With RPBE//r2SCAN+rVV10, we obtain for the reaction Mo(PhEt)2 → Mo(PhEt)* + PhEt (Mo(PhEt)2 = bis(ethylbenzene)molybdenum) on O-terminated TiN(111) with 1 ML O on the sites of the next N layer and H on 1/3 of the O atoms (in-plane cell area 1.62 nm²) (remark: r2SCAN+rVV10 missed its lab check on barriers; from a constrained structure, not a true saddle; its electronic state is in doubt) an activation barrier from the adsorbed state of 3.85 eV and a TS energy relative to separated reactants of 4.16 eV.
With r2SCAN+rVV10, we obtain for the reaction [C6H5N]H* + Y(MeCp)3 → [C6H5N]Y(MeCp)2* + MeCpH (Y(MeCp)3 = tris(methylcyclopentadienyl)yttrium) at a full inhibitor layer of aniline (bound by aniline + OH* → C6H6N* + H2O; 4.2 per nm²), less one molecule per cell, on amorphous HfO2 with 6.7×10¹⁴ OH/cm² (in-plane cell area 1.19 nm²) (remark: not checked against measurements; one patch of a glass that a learned potential made) a reaction energy to the adsorbed products, relative to the separated reactants of 0.43 eV.
With r2SCAN+rVV10, we obtain for the reaction Ru(EtCp)2 → C14H17Ru* + H* (by C-H scission; Ru(EtCp)2 = bis(ethylcyclopentadienyl)ruthenium) at a full inhibitor layer of butyl(dimethylamino)dimethylsilane (bound by SiMe2(nBu)(NMe2) → SiC8H20N* + ½ H2; 1.9 per nm²), less one molecule per cell, on clean Ru(0001) (in-plane cell area 1.57 nm²) (remark: not checked against measurements; an unconfirmed saddle; the inhibitors move aside, over an unknown barrier) a TS energy relative to separated reactants of -0.16 eV, an activation barrier from the adsorbed state of 0.73 eV and a TS energy on the inhibited surface relative to that on the uninhibited surface, each at its best site of 2.13 eV.
Calculations on the reaction O-H* + SiCl4 → O-SiCl3* + HCl on amorphous Al2O3 with 7.2×10¹⁴ OH/cm² (A = 1.11 nm², P = 10 Pa) with transition-state theory on optB88-vdW//r2SCAN+rVV10 (remark: r2SCAN+rVV10 missed its lab check on sticking probabilities; a lower path may exist; an adduct forms first, over the path's highest saddle; includes a surface proton's move; one patch of a glass that a learned potential made; other bonds change too; the slab has a lower form) yield a log k (base 10, k in s⁻¹) for the surface reaction from the adsorbed state at 250 °C of 11.2.
With transition-state theory on optB88-vdW//r2SCAN+rVV10, we obtain for the reaction HfCl4 → HfCl3* + Cl* at a full inhibitor layer of (dimethylamino)trimethylsilane (bound by SiMe3(NMe2) → SiC3H9* + C2H6N*; 0.7 per nm²) on dried amorphous SiO2, with strained, exposed Si and 1.4 free OH per nm² (1.45 nm² cell, gas at 10 Pa) (remark: not checked against measurements; one patch of a glass that a learned potential made; the slab has a lower form; with estimated vibrations) a log k (base 10, k in s⁻¹) for the surface reaction from the adsorbed state at 250 °C of 4.8.
Calculations on MoCl5 adsorbed on a full inhibitor layer of 3-hexyne (bound by hexyne + H* → C6H11*; 2.8 per nm²) on wurtzite CoO(0001) with 5.7 bridging OH per nm² (a model of cobalt's native oxide) (1.40 nm² cell) with optB88-vdW//r2SCAN+rVV10 (remark: not checked against measurements; the adsorbed precursor is ionized, so this holds only at about one per cell; this method nearly closes the oxide's gap) yield a ΔE_ads for the molecularly adsorbed state (negative = stable) of -1.25 eV.
Calculations on the reaction Hf(NMe2)4 → C8H23HfN4* + H* (by C-H scission; Hf(NMe2)4 = tetrakis(dimethylamido)hafnium) at a full inhibitor layer of butanethiol (bound by BuSH → C4H9S* + ½ H2; 6.1 per nm²), less one molecule per cell, on clean W(110) (A = 1.48 nm², P = 10 Pa) with transition-state theory on optB88-vdW//r2SCAN+rVV10 (remark: not checked against measurements; a higher saddle may lie on the way; a product has no bond to the surface, and might desorb; an unconfirmed saddle; the reference layer relaxed to a lower form; with estimated vibrations) yield a log10 kr (reverse reaction, kr in s⁻¹) at 250 °C of -4.7.
Calculations on the reaction N-H* + Ru(tmm)(CO)3 → N-Ru(CO)3(tmm·H)* (Ru(tmm)(CO)3 = tricarbonyl(trimethylenemethane)ruthenium) on dimerized Si(100)-(2×1) slab bearing one NH2 per dimer along one side of the row and one H per dimer along the other (A = 1.18 nm², P = 10 Pa) with transition-state theory on r2SCAN+rVV10 (remark: this method missed its lab check on sticking probabilities; the saddle may be that of another motion; with estimated vibrations) yield an Arrhenius parameter Ea for the rate constant from the adsorbed state at 250 °C of 1.05 eV, a log10 of the attempt frequency for reaction from the adsorbed state in s⁻¹ at 250 °C of 11.8, a log k (base 10, k in s⁻¹) for the surface reaction from the adsorbed state at 250 °C of 1.7, a log10 kr (reverse reaction, kr in s⁻¹) at 250 °C of 7.0 and a log10 of forward reaction events per site per second at 250 °C, disregarding the reverse reaction of -7.5.
Calculations on the reaction O-[C3H9Si]* + Hf(NMe2)4 → O-Hf(NMe2)3* + [C3H9Si]NMe2 (Hf(NMe2)4 = tetrakis(dimethylamido)hafnium) at a full inhibitor layer of (dimethylamino)trimethylsilane (bound by SiMe3(NMe2) + H* → SiC3H9* + C2H7N; 3.3 per nm²) on Si0.5Ge0.5(100) with OH on each dimer's Si and H on its Ge, on alternate sides of the row (in-plane cell area 1.22 nm²) with optB88-vdW//r2SCAN+rVV10 (remark: not checked against measurements; from a constrained structure, not a true saddle; one random arrangement of the alloy) yield a TS energy relative to separated reactants of 2.45 eV and an activation barrier from the adsorbed state of 3.27 eV.
Calculations on (cyclopentadienyl)tris(dimethylamido)hafnium adsorbed on W-terminated WC(0001), bare (in-plane cell area 0.88 nm²) with transition-state theory on optB88-vdW//r2SCAN+rVV10 (remark: not checked against measurements) yield an Arrhenius parameter Ea of molecular desorption at 250 °C of 3.14 eV, a log10 of the rate coefficient for molecular desorption in s⁻¹ at 150 °C of -13.1, a log10 of the rate coefficient for molecular desorption in s⁻¹ at 250 °C of -6.0, a log10 of the rate coefficient for molecular desorption in s⁻¹ at 350 °C of -1.1 and a log10 of the rate coefficient for molecular desorption in s⁻¹ at 450 °C of 2.4.
Calculations on MoCl5 adsorbed on a full inhibitor layer of 3-hexyne (bound by hexyne → C6H9* + ½ H2; 3.2 per nm²) on bare TaN(100) (cubic, distorted) (in-plane cell area 1.54 nm²) with transition-state theory on r2SCAN+rVV10 (remark: not checked against measurements; each molecule is taken to wait as the bound ion; the adsorbed precursor is ionized, so this holds only at about one per cell; the ideal slab's distortion is peculiar to this cell; with estimated vibrations) yield an Arrhenius parameter Ea of molecular desorption at 400 °C of 1.67 eV, a log10 of the pre-exponential factor for molecular desorption in s⁻¹ at 400 °C of 16.8, a log10 of the rate coefficient for molecular desorption in s⁻¹ at 250 °C of 0.8, a log10 of the rate coefficient for molecular desorption in s⁻¹ at 400 °C of 4.4 and a log10 of the rate coefficient for molecular desorption in s⁻¹ at 550 °C of 6.6.
Calculations on the reaction Cu(hfac)2 → Cu(hfac)* + hfac* (Cu(hfac)2 = bis(hexafluoroacetylacetonato)copper) at a full inhibitor layer of butanethiol (bound by BuSH → C4H9S* + ½ H2; 6.1 per nm²) on clean Cu(111) (in-plane cell area 1.48 nm²) with optB88-vdW//r2SCAN+rVV10 (remark: not checked against measurements; a surface atom is drawn up, over an unknown barrier) yield a reaction energy to the adsorbed products, relative to the separated reactants of 0.25 eV.
With r2SCAN+rVV10, we obtain for the reaction Ru(C5H5)Et(CO)2* + H2 → RuHEt(CO)2* + CpH on amorphous Si3N4 with 4.3 NH2 and 4.3 NH per nm², carrying the product of RuCpEt(CO)2 → RuC9H10O2* (with new covalent bonds) (in-plane cell area 1.16 nm²) (remark: its edge-sharing tetrahedra may be unusually reactive; one patch of a glass that a learned potential made; the reference surface relaxed to a lower form; the slab has a lower form) a length of the new Ru-H bond in the product of 1.69 Å.
With r2SCAN+rVV10, we obtain for the reaction HfCp2Cl2 → C10H9Cl2Hf* + H* (by C-H scission; HfCp2Cl2 = dichlorobis(cyclopentadienyl)hafnium) on clean Co(0001) (in-plane cell area 0.84 nm²) (remark: not checked against measurements) an adsorbed-product state energy with respect to the isolated reactants (with annealing of the surface) of -2.08 eV.